crystal; space group; method; maximum TSM electromechanical coupling k² [%]; maximum effective transverse piezoelectric coefficient e31,f [C/m²]; highest figure of merit for piezoelectric energy harvesting [GPa]
Ag₂MgGeS₄; No. 31; DFT (r2SCAN); 4.7; 0.40; 2.2
Ba₃SrMg₂Te₂O₁₂; No. 160; DFT (r2SCAN); 0.2; 0.16; 0.19
CdIn₂Se₄; No. 121; r2SCAN+rVV10 and r2SCAN; 2.7; 0.27; 0.81
half-Heusler TiPdSn; -; DFT (r2SCAN); 0.5; 0.30; 0.36
Ag₃VSe₄; No. 215; r2SCAN+rVV10 and r2SCAN; 4.3; 0.19; 0.61
Zn₃InAlSe₆; No. 146; r2SCAN+rVV10 and r2SCAN; 1.0; 0.17; 0.37
Y₂VO₄(PO₄); No. 119; DFT (r2SCAN); 1.6; 0.36; 1.5
AgAlSnSe₄; No. 82; r2SCAN+rVV10 and r2SCAN; 2.2; 0.22; 0.57
BiNiTaO₆; No. 102; r2SCAN+U and HSE06; 3.7; 0.96; 4.5
MgCdSeS; No. 156; r2SCAN+rVV10 and r2SCAN; 6.1; 0.43; 2.6
KLaGeSe₄; No. 4; r2SCAN+rVV10 and r2SCAN; 2.6; 0.21; 0.55
Mg4P6N12Te; I-43m; DFT (r2SCAN); 1.9; 0.35; 1.8
HgAsP; No. 160; r2SCAN+rVV10 and r2SCAN; 0.2; 0.12; 0.1
alpha-K₂Te₂; -; r2SCAN+rVV10 and r2SCAN; 0.1; 0.02; 0.01
Ag₂BeSiTe₄; No. 82; r2SCAN+rVV10 and r2SCAN; 0.9; 0.16; 0.3
Mg₂MnVO₆; No. 1; r2SCAN+U and HSE06; 16.0; 1.58; 10.9